Computed values

Task: estimate the r²SCAN on an unrelaxed geometry taken from a crystal result for gaseous Ta(C8H16N2)(C5Me5)(NHtBu) (C8H16N2 has SMILES C=C([N-]C(C)C)[N-]C(C)C) (from the crystal with space group P21/c, 4 formula units per primitive cell).
Answer: S = 3/2 state energy relative to S = 1/2 297 kJ mol⁻¹